DFT results

compound; case; method; remark; result
amorphous SiO2 after drying, with 1.4 free OH/nm² and exposed, strained Si centers; "surface Si atom (bonded to 4 O and H; 1.5 Å below the adsorbate-free surface's top heavy atom) beside intact adsorbed SiHMe3, coverage 0.69 × 10¹⁴ cm⁻²"; PBEsol ΔSCF on r²SCAN+rVV10 geometries; "its lab check passed, but had no case like this; one small patch, and a learned potential made the glass; the surface is metastable, as it has a lower form; at best metastable, as a reacted form is lower"; "silicon 2p3/2 ionisation energy referred to the adsorbate-free surface's vacuum level after calibration against a single measured line 108.99 eV; ΔE_B(Si 2p3/2) relative to the substrate line 0.42 eV"
bare NiSi(010), in the setting Pnma, whose b is the shortest axis; "surface Si atom (bonded to 4 Ni and Si, and to I of the adsorbate; level with the adsorbate-free surface's top heavy atom; one of 2 alike) beside reacted SiI4 (split into I2Si (on Ni and Si) and 2 × I (on Ni and Si)), coverage 0.89 per nm²"; r²SCAN ΔSCF on r²SCAN+rVV10 geometries; "its lab check passed, but had no case like this; the thin slab distorts; the surface is metastable, as it has a lower form; other products may be lower"; "Fermi-referenced Si 2p3/2 XPS binding energy calibrated to a single measured peak 99.63 eV; ΔE_B(Si 2p3/2) relative to the substrate line 0.06 eV; ΔBE_initial(Si 2p3/2) vs. substrate peak 0.14 eV; final-state relaxation term in BE(Si 2p3/2) − BE(substrate Si 2p3/2) -0.08 eV"
p(2×2) asymmetric-dimer reconstruction of clean Si(100); "surface Si atom (bonded to 3 Si, and to O of the adsorbate; 0.4 Å below the adsorbate-free surface's top heavy atom) beside reacted Mo(CO)6 (split into C5MoO5 (on Si) and CO (on Si)), coverage 0.85 × 10¹⁴ cm⁻²"; PBEsol ΔSCF on r²SCAN+rVV10 geometries; "its lab check passed, but had no case like this; other products may be lower"; "silicon 2p3/2 ionisation energy referred to the adsorbate-free surface's vacuum level after calibration against a single measured line 105.24 eV; ΔE_B(Si 2p3/2) relative to the substrate line 0.90 eV"
adsorbate-free CoSi2(111) cut to expose an intact Si-Co-Si sandwich layer; "surface Si atom (bonded to 4 Co and 3 Si, and to Mo of the adsorbate; 1.5 Å below the adsorbate-free surface's top heavy atom) beside intact adsorbed MoO2Cl2, coverage 0.91 × 10¹⁴ cm⁻²"; r²SCAN ΔSCF on r²SCAN+rVV10 geometries; "its lab check passed, but had no case like this; partly dissociated, with a bond stretched by over 18%"; "Fermi-referenced Si 2p3/2 XPS binding energy calibrated to a single measured peak 99.49 eV; ΔE_B(Si 2p3/2) relative to the substrate line 0.10 eV; ΔBE_initial(Si 2p3/2) vs. substrate peak 0.11 eV; final-state relaxation term in BE(Si 2p3/2) − BE(substrate Si 2p3/2) -0.01 eV"
amorphous Al2O3 with 7.2 OH groups/nm²; Si atom (bonded to 3 Cl and Si) of intact adsorbed Si2Cl6, coverage 0.90 × 10¹⁴ cm⁻²; PBEsol ΔSCF on r²SCAN+rVV10 geometries; "its lab check passed, but had no case like this; one small patch, and a learned potential made the glass; the surface is metastable, as it has a lower form; a bond of the surface opens"; silicon 2p3/2 ionisation energy referred to the adsorbate-free surface's vacuum level after calibration against a single measured line 107.43 eV
hydrogen-passivated Si0.5Ge0.5(100)-2×1 surface (one H on each dimer atom); "surface Si atom (bonded to Si and 2 Ge, and to O of the adsorbate; level with the adsorbate-free surface's top heavy atom) beside reacted MeCHO (turned into C2H5O (with H from the slab, on Si)), coverage 0.82 × 10¹⁴ cm⁻²"; HSE06 ΔSCF on r²SCAN+rVV10 geometries; "one random arrangement of the alloy; other products may be lower"; "silicon 2p3/2 ionisation energy referred to the adsorbate-free surface's vacuum level after calibration against a single measured line 104.76 eV; ΔE_B(Si 2p3/2) relative to the substrate line 0.76 eV"
bare RuAl(110); "Si atom (in C2H6FSi; bonded to F and 2 C, and to Ru of the surface) of reacted SiMe3F (split into C2H6FSi (on Ru) and CH3 (on Ru)), coverage 1.00 per nm²"; PBEsol ΔSCF on r²SCAN+rVV10 geometries; "its lab check passed, but had no case like this; other products may be lower"; Fermi-referenced Si 2p3/2 XPS binding energy calibrated to a single measured peak 100.30 eV
bare β-Si3N4(0001); "surface Si atom (bonded to 3 N, and to S of the adsorbate; 0.1 Å below the adsorbate-free surface's top heavy atom) beside reacted H2S (split into SH (on Si) and H (on N)), coverage 0.67 per nm²"; r²SCAN ΔSCF on r²SCAN+rVV10 geometries; "its lab check passed, but had no case like this; the surface is metastable, as it has a lower form; other products may be lower"; "silicon 2p3/2 ionisation energy referred to the adsorbate-free surface's vacuum level after calibration against a single measured line 107.12 eV; ΔE_B(Si 2p3/2) relative to the substrate line 0.31 eV; ΔBE_initial(Si 2p3/2) vs. substrate peak 0.30 eV; final-state relaxation term in BE(Si 2p3/2) − BE(substrate Si 2p3/2) 0.01 eV"
bare C54-TiSi2(001); "Si atom (in SiH2; bonded to 2 H, and to 2 Si and Ti of the surface) of reacted SiH2I2 (split into SiH2 (on Si and Ti) and 2 × I (on Ti)), coverage 0.64 per nm²"; RPBE ΔSCF on r²SCAN+rVV10 geometries; "its lab check passed, but had no case like this; the thin slab distorts; the surface is metastable, as it has a lower form; other products may be lower"; "Fermi-referenced Si 2p3/2 XPS binding energy calibrated to a single measured peak 99.45 eV; ΔE_B(Si 2p3/2) relative to the substrate line 0.37 eV"
hydroxylated (0001) surface of wurtzite ZnO with 5.6 bridging OH groups per nm²; "Si atom (in Cl3Si; bonded to 3 Cl, and to O of the surface) of reacted SiCl4 (split into Cl3Si (on O) and Cl (on Zn)), coverage 0.92 × 10¹⁴ cm⁻²"; r²SCAN ΔSCF on r²SCAN+rVV10 geometries; "its lab check passed, but had no case like this; the slab has an unscreened polarization field; the slab's own field lowers the top's lines by roughly 0.2 eV against the substrate's; other products may be lower"; silicon 2p3/2 ionisation energy referred to the adsorbate-free surface's vacuum level after calibration against a single measured line 106.48 eV
Ru(0001) with one hcp-bound O atom per four top-layer Ru atoms (2×2 periodicity); "Si atom (in ISi; bonded to I, and to O and Ru of the surface) of reacted SiI4 (split into ISi (on O and Ru) and 3 × I (on Ru)), coverage 0.99 × 10¹⁴ cm⁻²"; RPBE ΔSCF on r²SCAN+rVV10 geometries; "its lab check passed, but had no case like this; other products may be lower"; Fermi-referenced Si 2p3/2 XPS binding energy calibrated to a single measured peak 100.22 eV